Computed values

* bixbyite indium oxide (space group Ia-3), Ag_In, charge +1, spin 1/2, on the In site with 6 O at a mean 2.18 Å, about Ci symmetry, nucleus: In with 6 O at 2.13 to 2.28 Å, 3.37 Å from the atom with the most spin, mean of 2 alike: r2SCAN on HSE06 geometries (remark: the isotropic part lacks core polarization) A_iso(¹¹⁵In) -60.0 MHz, axial hyperfine parameter b for indium-115 (with A∥ = a + 2b) -0.69 MHz